DFT results

Task: estimate the r²SCAN result for an In atom (bonded to 5 O; 3.99 Å from the defect) at an O vacancy (charge 0; the missing O was bonded to 2 In and 1 Zn; nearest metals Zn at 1.7 Å, In at 1.8 Å, In at 2.2 Å, Zn at 2.7 Å and Zn at 3.1 Å) in amorphous InGaZnO$_{4}$ (a-InGaZnO$_{4}$) (remark: not checked against measurements; a learned potential made the glass; with the core hole its sign may differ).
Answer: In 1s XPS binding energy shift (initial-state approximation) referenced to the mean of all In sites in the defect-free film 0.25 eV and initial-state ΔBE(In 1s) vs. the same atom without the defect 0.16 eV